{"formula": "amorphous In2O3", "case": "In atom (bonded to 5 O at 2.05 to 2.22 Å), defect-free, quenched sample 1", "xc": "DFT-r2SCAN", "remark": "such values missed their lab check, which had only other elements; a learned potential made the glass", "¹¹⁵In NMR quadrupolar coupling parameter C_Q [MHz]": 160, "electric-field-gradient (EFG) asymmetry η": 0.40}
{"formula": "O at an interstitial site in amorphous Ga-Zn oxide (Ga:Zn = 5:1 at. ratio)", "case": "at a site where it rests at charge 0 as a peroxide ion, with O bonded to Ga at 1.89 Å, and O bonded to Ga at 1.93 Å, Ga at 1.96 Å", "xc": "DFT-r2SCAN", "remark": "a learned potential made the glass; not checked against measurements, and a related check on crystals missed; a single hole may be bound too weakly; one site in one model", "trap depth Ec − Et (-/0) [eV]": 0.72, "trap depth Ec − Et (2-/-) [eV]": 1.46, "trap level Et − Ev (-/0) [eV]": 1.44, "trap level Et − Ev (2-/-) [eV]": 0.70}
{"formula": "amorphous InGaZnO4 (cooled at 3 K/ps)", "case": "O atom (bonded to 1 Ga and 3 Zn at 1.90 to 2.07 Å), defect-free, quenched sample 2", "xc": "HSE06 on r2SCAN geometries", "remark": "such values missed their lab check; a learned potential made the glass", "¹⁷O C_Q [MHz]": 3.24}
{"formula": "substitutional nitrogen impurity (N_O) in amorphous In-Ga-Zn-O of composition In:Ga:Zn = 2:1:2", "case": "O site, original bond lengths Zn–O 1.88 Å, Ga–O 2.07 Å, In–O 2.16 and 2.34 Å, EF at the CBM, referenced to ½N2 and ½O2", "xc": "HSE06 (relaxed in HSE06)", "remark": "a learned potential made the glass; not checked against measurements, and a related check on crystals missed; one site in one model", "formation energy of the defect in the +1 charge state [eV]": 5.38, "formation energy of the defect in the 0 charge state [eV]": 4.72, "formation energy of the defect in the -1 charge state [eV]": 3.90}
{"formula": "the aqueous conversion of [Si(C2O4)(OH)4]²⁻ (octahedral, singlet, ligand bound by 2 carboxyl O) to [SiO(C2O4)(OH)2]²⁻ (tetrahedral, singlet, ligand bound by 1 carboxyl O)", "case": "balanced by liquid water; ligand, in any protonation state: oxalate", "xc": "ωB97M-V/SMD//B3LYP-D4 with no outer waters", "remark": "not checked against measurements", "ΔG⦵ at 25 °C [kJ/mol]": 12.6}
{"formula": "the gas-phase dissociative ionization e⁻ + BMeBr → BBr + CH3⁺ + 2 e⁻", "xc": "CCSD(T)//ωB97X-D3(BJ)", "remark": "not checked against measurements", "0 K thermochemical threshold energy [eV]": 12.51}
{"formula": "gas-phase reaction HfCl4 + SiH3NHSiH3 → Hf(N(SiH3)2)Cl3 + HCl", "case": "second reactant: a molecular model of an imide bridge; surface modeled: silicon nitride", "xc": "PBE0-D3(BJ)//ωB97X-D3(BJ)", "remark": "not checked against measurements", "ΔH of reaction at 298 K [kJ/mol]": 55.0}
{"formula": "Si4O5N2 on Si(001)", "case": "Si dangling bond (backed by three Si, a centre of the Pb family) with added S near the interface, 0.9 Å from interface 1 on the Si side", "xc": "DFT-HSE06", "remark": "one site in one model; the site was built around H, so may be tight; a lower structure may be missing; a nearby site is lower; a lower state of another sort isn't counted; not checked against measurements", "energy released on binding a free S atom, with the defect in charge state -1 both before and after [eV]": 3.21, "sulfur binding energy referenced to the free atom for a Fermi level at the silicon conduction band edge (positive when bound) [eV]": 3.21}